Simulation summary

TiRu4Al3 (Im-3m) by DFT (r2SCAN) -> D<sub>calc</sub> 8.18 g/cc, energy relative to competing phases 5 meV per atom, cohesive energy of the solid 5.86 eV atom⁻¹, DOS at E<sub>F</sub> 0.66 per eV per atom
Co<sub>2</sub>Se<sub>2</sub>ICl (Pmm2) by r2SCAN+rVV10 -> D<sub>calc</sub> 5.66 g/cc, energy relative to competing phases 107 meV per atom, cohesive energy of the solid 3.43 eV atom⁻¹, DOS at E<sub>F</sub> 0.12 per eV per atom
GaAlAsP (I212121) by hybrid DFT (HSE06) -> theoretical smallest direct band-gap energy E<sub>g</sub>,dir 2.21 eV, D<sub>calc</sub> 3.89 g/cc, energy relative to competing phases 21 meV per atom
Li2SnN2 (I-42d), (101) surface by DFT (r2SCAN) -> IP 3.38 eV
NiSO<sub>4</sub> (nickel sulphate) (Cmcm), (011) slab by r2SCAN+U+rVV10 -> E<sub>surf</sub> 0.85 J/m²
forsterite (dimagnesium silicate), ISPIN = 1 by DFT (r2SCAN) -> formation energy from the elements -3.08 eV atom⁻¹ [experiment: Mg2SiO4 (Pnma): formation enthalpy -2179.4 kJ/mol (298 K)]
Sr3SiO5 (P4/ncc), (100) surface by DFT (r2SCAN) -> E<sub>surf</sub> 1.03 J/m²
ordered Mg<sub>0.25</sub>Zn<sub>0.75</sub>O (Pm-3m) by DFT (r2SCAN) -> G-modulus 88 GPa, elastic modulus 229 GPa
patronite vanadium tetrasulphide by r2SCAN+rVV10 -> D<sub>calc</sub> 2.83 g/cc, energy relative to competing phases -28 meV per atom, cohesive energy of the solid 4.11 eV atom⁻¹ [experiment: density 2.83 g/cm³ (patronite, calculated from X-ray cell)]
LiCuAl2Te4 (I-4) by DFT (r2SCAN) -> bulk elastic modulus 42 GPa
ordered In<sub>0.75</sub>Ga<sub>0.25</sub>Sb (I-42m) by a fit to the RPA's screening (on r2SCAN's bands) -> screening wave vector 1.11 Å⁻¹
AlFe<sub>14</sub>Ti (Cmmm) by DFT (r2SCAN) -> mean atomic volume 12.0 Å³/atom
β-NiZn (Pm-3m) by r2SCAN+rVV10 -> D<sub>calc</sub> 9.01 g/cc, cohesive energy of the solid 3.54 eV atom⁻¹, DOS at E<sub>F</sub> 0.393 per eV per atom
Y2PtGe (P21/m), interstitial H by DFT (r2SCAN) -> binding energy of a single interstitial H atom 0.22 eV, volume change on inserting one H atom -0.4 Å³, net spin moment change of the simulation cell after inserting one hydrogen atom 0.00 Bohr magnetons
NiPt8 (I4/mmm) by DFT (r2SCAN) -> D<sub>calc</sub> 20.03 g/cc, energy relative to competing phases 1 meV per atom, cohesive energy of the solid 5.61 eV atom⁻¹, DOS at E<sub>F</sub> 1.03 per eV per atom
In<sub>3</sub>Ni<sub>2</sub>Sr<sub>3</sub> (C2/m) by DFT (r2SCAN) -> D<sub>calc</sub> 5.54 g/cc, energy relative to competing phases 42 meV per atom, cohesive energy of the solid 3.11 eV atom⁻¹, DOS at E<sub>F</sub> 0.48 per eV per atom
WTa (Fd-3m) by BEEF-vdW -> net magnetization 0.00 μ_B/atom
hexagonal Mn3Ge (P63/mmc), (10-10) surface by DFT (r2SCAN) -> non-dissociative H<sub>2</sub>O adsorption energy with the r2SCAN functional -0.63 eV
La2NiOsO6 (P21/c) by DFT (r2SCAN) -> ⟨γ⟩_Wulff 1.344 J/m², area fraction of the dominant facet family in the Wulff shape 17 %, degree of flatness of the equilibrium particle shape 1.05, Wulff shape elongation 1.03, sphericity of the equilibrium crystal shape 0.95, 5 nm particle formation energy -2.326 eV atom⁻¹
antifluorite disodium sulfide by hybrid DFT (HSE06) -> theoretical smallest direct band-gap energy E<sub>g</sub>,dir 3.57 eV
Mn<sub>4</sub>CuLi<sub>23</sub>Cl<sub>32</sub> (C2/m) by r2SCAN+U -> bulk elastic modulus 31 GPa
CoFeZr<sub>4</sub> (I422) by DFT (r2SCAN) -> largest site-resolved magnetic moment 1.52 Bohr magnetons, net magnetization 0.00 T, absolute value of the spin polarization at E<sub>F</sub> 0.00 %
ZnInAsSe (R3m), Sn on As's site by r2SCAN+rVV10, against HSE06's band edges -> donor energy level below the bottom of the conduction band 0.97 eV, acceptor ionisation energy (E<sub>A</sub> − E<sub>V</sub>) 0.62 eV, energy separation between the deepest defect level and the nearest band edge 0.40 eV, defect luminescence band maximum 0.44 eV, classical barrier for nonradiative carrier capture 0.26 eV
(001)-oriented Ga<sub>4</sub>La<sub>3</sub> surface (Immm) by RPBE -> ΔE<sub>ads</sub> of undissociated H<sub>2</sub>O at the RPBE level -0.49 eV